## the Σ13 (510)[001] symmetric tilt grain boundary in bcc Fe
r²SCAN results
remark: not checked against measurements
bulk cleavage energy on the grain boundary planes: 4.87 J/m^2